crystal  case  method  distance between the central Al and the leaving Sb [Å]  imaginary frequency magnitude [1/cm]
TS2 for the aqueous H2O2 oxidation of the Al-Sb bond in the Al(OH)2(H2O)-SbH2 cluster model of AlSb  3 further explicit waters, etchant at 1 mol/L, multistep oxidation; at this point: H transfer  B3LYP-D4/C-PCM  2.666  403